Simulation summary

SrNi3Mn4O12 [Im-3] / r2SCAN meta-GGA / net spin moment 0.9 μB per atom
InAuS₃ [Cc] / HSE06@PBE / calculated lowest direct bandgap 2.420 eV
Hf₂CN [C2/m], R-3m order / DFT-LDA / density of states N(E) averaged over approximately E_F ± 0.4 eV 0.232 states/eV per atom
YbPbTe₂ [R3̄m] / DFT (PBEsol) / V/N 32 Å^3/atom
PtNiGeSi [P4mm] / PET-OMat-S (machine-learned potential) / formation enthalpy -0.4 eV atom⁻¹
Ga2AsCl [Pmn21], -1% biaxial strain in the (001) plane / PET-MAD-S 1.6 (machine-learned potential) / strain-induced change in total energy 0.814 meV/atom / direction-averaged in-plane stress σ_ip (positive for tension) -0.489 GPa
AgPbSn [Fmmm] / DFT (PBE) (remark: doubtful: it includes the strain energy of another functional's geometry) / formation enthalpy 0.0 eV atom⁻¹
Sn₂HfTiO₆ [Amm2] / PBEsol+U / calculated lowest direct bandgap 2.098 eV
LuLaRu₆Si₄ [P6/mmm], -3% biaxial strain in the (0001) plane, other dimensions held / r2SCAN meta-GGA / density of states N(E) averaged over approximately E_F ± 0.4 eV 0.718 states/eV per atom / direction-averaged in-plane stress σ_ip (positive for tension) -14.63 GPa
B1 CdS, started as Pmmn / DFT-LDA (remark: doubtful: it includes the strain energy of another functional's geometry) / total energy per atom referenced to the zinc-blende (B3) structure 69.11 meV/atom
ErSc [P6̄m2] / PET-OMat-S (machine-learned potential) / V/N 28 Å^3/atom
antiperovskite Mn3PdN [Pm-3m], no spin / DFT (PBE) / density of states N(E) averaged over approximately E_F ± 0.4 eV 1.426 states/eV per atom / energy relative to the FM-initialized state 193.6 meV per Mn atom